Simulation summary

Compound & Symmetry & Case & Method & Remark & Result \\
\hline
Sr4 Zn1 & I4/mmm, #139 & - & r2SCAN meta-GGA & - & DOS within ~0.4 eV of EF 1.036 states/eV per atom; arithmetic mean of the Voigt and Reuss shear moduli 10.20 GPa; E_VRH 25.21 GPa; C11 35.65 GPa; C12 1.69 GPa; C13 9.87 GPa \\
HfTiSe3Te & P21/m & Nb substituting for Ti, 1 in 4 & r2SCAN+D3(BJ) & - & DOS within ~0.4 eV of EF 0.392 states/eV per atom \\
Ba1 Hf4 S8 & R-3m, #166 & neutral hafnium monovacancy (site 1 of 2), 26-atom supercell & DFT (PBEsol) & doubtful & DOS within ~0.4 eV of EF 0.364 states/eV per atom \\
Co7 Ge6 Ti4 & Im-3m, #229 & silicon dopant on a cobalt site (6-fold site), sublattice concentration 1/14 & r2SCAN meta-GGA & - & DOS within ~0.4 eV of EF 0.841 states/eV per atom \\